4H-SiC(0001), with one H on each top Si atom, MoOCl4 adsorbed, 0.98 nm² cell / r²SCAN+rVV10 (remark: an electron probably moves on adsorption; on the hexagonally stacked one of this polytype's two terraces) / shortest adsorbate–surface Cl–H distance (Cl of the adsorbate, H of the surface): 3.07 Å / total Bader charge of the adsorbed molecule: -0.03 e
fluorinated α-Al2O3(0001), with 10.2 F per nm², ligand transfer F* + SiCl4 → Cl* + SiFCl3, which hands Cl to a top Al atom (originally bonded to 2 O and 2 F), 1.37 nm² cell / ωB97M-V//r²SCAN+rVV10 (remark: r2SCAN+rVV10 missed its lab check on barriers; the starting site has a lower form) / activation energy from the adsorbed state: 0.51 eV / energy of the TS referenced to the separated reactants: 0.11 eV / energy barrier of the back reaction from the adsorbed products: 1.00 eV / overall activation barrier including product desorption (maximum energy increase from any state to a subsequent one): 0.54 eV
α-cristobalite SiO₂(101) (4.9 single silanols per nm²) with adsorbed C₂F₄, intact molecule, surface coverage 0.61 nm^-2 / r²SCAN+rVV10 (remark: at best metastable, as a reacted form is lower in r2SCAN+rVV10) / net charge of the adsorbed species by Bader partitioning: -0.02 e / vacuum-level change caused by the adsorbate: -0.08 eV
hydroxylated monoclinic HfO2(-111), with 2.3 terminal OH and 2.3 bridging OH per nm², surface O atom (bonded to 2 H and Hf; donating an H bond to O; 0.2 Å above the adsorbate-free surface's top heavy atom) beside intact adsorbed Mo(CO)6, coverage 0.76 per nm² / PBEsol ΔSCF on r²SCAN+rVV10 geometries (remark: its lab check passed, but had no case like this; a bond of the surface opens) / binding energy E_b of the oxygen 1s level with respect to the vacuum level of the surface without adsorbates (calibrated to one measured line): 539.38 eV / oxygen 1s core-electron binding energy shift (ΔCEBE) from the same level in the substrate: 4.03 eV
amorphous InGaZnO4 of low density (5.53 g/cm³), In atom (bonded to 6 O at 2.04 to 2.59 Å), defect-free, quenched sample 4 / HSE06 on r²SCAN geometries (remark: such values missed their lab check, which had only other elements; a learned potential made the glass) / ¹¹⁵In NQCC (C_Q): -417 MHz
the reactant complex of the gas-phase reaction HN(CH3)2 + cyclo[OSiH2OSiH2] → CH3N(CH3)SiH2OSiH2OH, singlet; second reactant: a molecular model of a siloxane ring of two Si; surface modeled: silica / PBE0-D3(BJ)//ωB97X-D3(BJ) (remark: not checked against measurements) / enthalpy at 298 K with respect to the infinitely separated reactants: -68.0 kJ/mol
rutile (TiO₂), Ce incorporated on the Ti sublattice / DD-RSH-CAM / d_min(Ce–O), q = +2: 2.06 Å / Ce dopant offset from the lattice site at q = +2: 0.57 Å / d_min(Ce–O), q = 0: 2.14 Å / Ce dopant offset from the lattice site at q = 0: 0.16 Å
otherwise H-covered Si(110), band of the antisymmetric stretch of H bonded to two Si (one mode per cell) at the reacting site after the step SiH2CH3* → SiH* + CH4(g) (at two bonded surface atoms (Si-SiH2CH3 and Si-H)), 1.3 nm² cell / rev-vdW-DF2 (remark: the product may have lower forms) / harmonic frequency: 1525 1/cm
bond scission in CHC* to give CH* and a carbon adatom on Mo(110) with a pre-existing oxygen adlayer of 6.2 atoms per nm², supercell area of 1.12 nm² / harmonic transition-state theory on r²SCAN+rVV10//rev-vdW-DF2 (remark: the same calculation in rev-vdW-DF2 missed its lab check on clean surfaces' barriers) / base-10 logarithm of the forward reaction rate constant in s⁻¹ at 200 °C: -2.0 / base-10 logarithm of the forward reaction rate constant in s⁻¹ at 300 °C: 0.6 / base-10 logarithm of the forward reaction rate constant in s⁻¹ at 400 °C: 2.5
[Cu(C₂H₈N₂)(OH)] dissolved in water, distorted T-shaped, singlet, ligand bound by 2 amine N; ligand, in any protonation state: ethylenediamine / ωB97M-V/SMD//B3LYP-D4 with no outer waters / IAO partial charge of Cu: 0.66 e / intrinsic atomic orbital charge on the ethylenediamine ligand: 0.17 e / IAO partial charge of the OH ligand: -0.83 e / highest IAO charge on any H atom: 0.363 e
nitrogen incorporated in place of oxygen in an amorphous oxide of In, Ga and Zn in the atomic ratio 3:2:1, O site with d(O–Ga) = 1.87 Å, d(O–Zn) = 2.04, 2.09 Å and d(O–In) = 2.10 Å in the defect-free cell, ε_F at CBM, μ = ½E(N₂) and ½E(O₂) / DFT-HSE06 (remark: a learned potential made the glass; not checked against measurements, and a related check on crystals missed; one site in one model) / charged-state formation energy (q = -1): 3.94 eV
protonolysis channel of the gas-phase TiI₄ + (CH₃)₂NNH₂ reaction leading to Ti(CH₃N(CH₃)NH)I3 + HI / transition-state theory with Eckart tunneling on PBE0-D3(BJ)//ωB97X-D3(BJ) (remark: the same calculation in ωB97M-V missed its lab check on rates; overstated, as the saddle lies below the reactants) / log10 rate constant (cm3 molecule-1 s-1, 100 °C, high-P limit): -13.9 / log10 rate constant (cm3 molecule-1 s-1, 200 °C, high-P limit): -14.2 / log10 rate constant (cm3 molecule-1 s-1, 300 °C, high-P limit): -14.4 / log10 rate constant (cm3 molecule-1 s-1, 400 °C, high-P limit): -14.5